First-principles data

1. orthorhombic La2YbNiPt2Pb3 [Amm2, orthorhombic]: r2SCAN quadrupole coupling size (Ni) 11.3 MHz, highest NQR line (Ni) 5.73 MHz
2. tetragonal Sr2Cu4SbAs3 [P-4m2, tetragonal]: r2SCAN quadrupole coupling size (Sb) 380 MHz, highest NQR line (Sb) 114 MHz
3. LaRh2Zn2B [P4/mmm]: r2SCAN quadrupole coupling size (B) 1.49 MHz, highest NQR line (B) 0.744 MHz
4. monoclinic Na2Cr(CO3)(PO4) [P21/m, monoclinic]: r²SCAN+U quadrupole coupling size (Cr) 1.57 MHz, highest NQR line (Cr) 0.792 MHz, field gradient Vzz (C) 2.88 ×10²¹ V/m², field gradient's asymmetry (C) 0.42, field gradient Vzz (P) -1.08 ×10²¹ V/m², field gradient's asymmetry (P) 0.35
5. hexagonal Sr2LaAg6 [P6/mmm, hexagonal]: r2SCAN quadrupole coupling size (La) 14.1 MHz, highest NQR line (La) 3.03 MHz, field gradient Vzz (Ag) 8.99 ×10²¹ V/m², field gradient's asymmetry (Ag) 0.26
6. orthorhombic SrPdSn2 [Cmcm, orthorhombic]: r2SCAN quadrupole coupling size (Pd) 49.0 MHz, highest NQR line (Pd) 14.5 MHz
7. Zr4Co2In3Ga2 [P2/m]: r2SCAN quadrupole coupling size (Ga) 27.4 MHz, highest NQR line (Ga) 13.7 MHz
8. Sr2ZrTiO6 [P4mm]: r2SCAN quadrupole coupling size (Ti) 29.7 MHz, highest NQR line (Ti) 6.36 MHz
9. rhombohedral Y8GaAs3Se4 [R-3m, rhombohedral]: r2SCAN quadrupole coupling size (As) 10.8 MHz, highest NQR line (As) 5.98 MHz
10. monoclinic CrMoF5 [P21/c, monoclinic]: r²SCAN+U quadrupole coupling size (Mo) 2.51 MHz, highest NQR line (Mo) 0.736 MHz
11. tetragonal BaAu6Sb2 [P4/mmm, tetragonal]: r2SCAN quadrupole coupling size (Sb) 206 MHz, highest NQR line (Sb) 61.7 MHz
12. triclinic C20H22Cl2N2O6PdS2 [P-1, triclinic]: r²SCAN+rVV10 quadrupole coupling size (S) 32.2 MHz, highest NQR line (S) 16.2 MHz, field gradient Vzz (Cl) 18.2 ×10²¹ V/m², field gradient's asymmetry (Cl) 0.20, quadrupole coupling size (Cl) 35.9 MHz, highest NQR line (Cl) 18.1 MHz
13. Ga2(HPO3)3 [P63/m]: r2SCAN quadrupole coupling size (H) 0.124 MHz, highest NQR line (H) 0.093 MHz, field gradient Vzz (P) -2.99 ×10²¹ V/m², field gradient's asymmetry (P) 0.43
14. orthorhombic CaVSb3 [Pbcm, orthorhombic]: r²SCAN+rVV10 quadrupole coupling size (V) 1.53 MHz, highest NQR line (V) 0.328 MHz
15. YAgGe2S6 [C2/c]: r2SCAN quadrupole coupling size (Ge) 14.5 MHz, highest NQR line (Ge) 2.38 MHz
16. monoclinic SrInTaO5 [C2/c, monoclinic]: r2SCAN quadrupole coupling size (In) 113 MHz, highest NQR line (In) 18.7 MHz, field gradient Vzz (Ta) -13.7 ×10²¹ V/m², field gradient's asymmetry (Ta) 0.91, quadrupole coupling size (Ta) 1047 MHz, highest NQR line (Ta) 204 MHz
17. Hg3ZrS2F6 [P-3m1]: r2SCAN quadrupole coupling size (S) 9.52 MHz, highest NQR line (S) 4.76 MHz, field gradient Vzz (F) 2.94 ×10²¹ V/m², field gradient's asymmetry (F) 0.80
18. CsHS3 [P21]: r²SCAN+rVV10 quadrupole coupling size (H) 0.088 MHz, highest NQR line (H) 0.069 MHz
19. orthorhombic ZrNi5B2 [Immm, orthorhombic]: r2SCAN quadrupole coupling size (B) 0.515 MHz, highest NQR line (B) 0.260 MHz
20. triclinic BaMnP2O7 [P-1, triclinic]: r²SCAN+U quadrupole coupling size (Mn) 52.5 MHz, highest NQR line (Mn) 15.1 MHz
21. monoclinic Ca2CoNb2O8 [C2/c, monoclinic]: r²SCAN+U quadrupole coupling size (Co) 86.1 MHz, highest NQR line (Co) 18.4 MHz, field gradient Vzz (Nb) 3.54 ×10²¹ V/m², field gradient's asymmetry (Nb) 0.35, quadrupole coupling size (Nb) 27.4 MHz, highest NQR line (Nb) 4.51 MHz
22. monoclinic RbCuH2F8 [C2/m, monoclinic]: r2SCAN quadrupole coupling size (Cu) 5.71 MHz, highest NQR line (Cu) 3.03 MHz, field gradient Vzz (H) 3.45 ×10²¹ V/m², field gradient's asymmetry (H) 0.01, quadrupole coupling size (H) 0.239 MHz, highest NQR line (H) 0.179 MHz
23. LaNiGe2 [Cmcm]: r2SCAN quadrupole coupling size (Ni) 6.55 MHz, highest NQR line (Ni) 3.66 MHz
24. orthorhombic GdNi [Cmcm, orthorhombic]: r2SCAN quadrupole coupling size (Ni) 10.9 MHz, highest NQR line (Ni) 6.03 MHz
25. hexagonal LaPd3Bi3 [P63/m, hexagonal]: r²SCAN+rVV10 quadrupole coupling size (Pd) 143 MHz, highest NQR line (Pd) 42.2 MHz, field gradient Vzz (Bi) 42.6 ×10²¹ V/m², field gradient's asymmetry (Bi) 0.94, quadrupole coupling size (Bi) 434 MHz, highest NQR line (Bi) 66.9 MHz
26. tetragonal Sr2MgAu3As4 [P-4m2, tetragonal]: r2SCAN quadrupole coupling size (Mg) 1.68 MHz, highest NQR line (Mg) 0.505 MHz
27. spinel MnSc2Se4: r2SCAN quadrupole coupling size (Sc) 1.75 MHz, highest NQR line (Sc) 0.374 MHz, field gradient Vzz (Se) 5.79 ×10²¹ V/m², field gradient's asymmetry (Se) 0.00
28. tetragonal LaRh2SbAs [P4/nmm, tetragonal]: r2SCAN quadrupole coupling size (Sb) 15.4 MHz, highest NQR line (Sb) 4.61 MHz, field gradient Vzz (As) -7.27 ×10²¹ V/m², field gradient's asymmetry (As) 0.00, quadrupole coupling size (As) 54.6 MHz, highest NQR line (As) 27.3 MHz
29. orthorhombic LiLaZr2N4 [Cmcm, orthorhombic]: r2SCAN quadrupole coupling size (La) 39.5 MHz, highest NQR line (La) 7.66 MHz, field gradient Vzz (Zr) -3.84 ×10²¹ V/m², field gradient's asymmetry (Zr) 0.85, quadrupole coupling size (Zr) 16.4 MHz, highest NQR line (Zr) 4.44 MHz
30. monoclinic V2MnPd6 [C2/m, monoclinic]: r2SCAN quadrupole coupling size (Mn) 18.1 MHz, highest NQR line (Mn) 5.41 MHz
31. orthorhombic ScNiB2 [Pnma, orthorhombic]: r2SCAN quadrupole coupling size (Ni) 3.08 MHz, highest NQR line (Ni) 1.73 MHz
32. K2EuNb6F18 [R-3]: r2SCAN quadrupole coupling size (Eu) 20.5 MHz, highest NQR line (Eu) 6.15 MHz, field gradient Vzz (Nb) -16.5 ×10²¹ V/m², field gradient's asymmetry (Nb) 0.08, quadrupole coupling size (Nb) 128 MHz, highest NQR line (Nb) 21.3 MHz